HSE06 + spin-orbit coupling predicts that holes in LiTaO2 (P63/mmc) has a maximum power factor divided by relaxation time at 600 K with a Seebeck coefficient magnitude of at least 100 μV/K of 10 ×10¹⁰ W/(m K² s).